Zn2Au2CaSr(11-20) (P-3m1) (thickness t = 11.3 Å) was studied in BEEF-vdW (remark: doubtful: it includes the strain energy of another functional's geometry), where its surface energy equals 0.74 J/m^2.
Within TM, Pd3Ta(100) (P2_1/m) (thickness t = 9.5 Å) (remark: doubtful: it includes the strain energy of another functional's geometry) is found to have a surface energy of 2.32 J/m^2.